Calculated properties

Calculations on orthorhombic FeIr5 in Cmmm (+2.4% uniaxial deformation along [100]) with DFT (r2SCAN) yield a volume of 14.1 Å3/atom.
With DFT (PBEsol), we obtain for tetragonal ZnRh3 in I4/mmm an electrical resistivity at 300 K of 10.8 μΩ-cm.